Computed values

At the rev-vdW-DF2 level, Pd2PtAg in Cmmm shows a magnetic moment per atom of 0.00 μB per atom.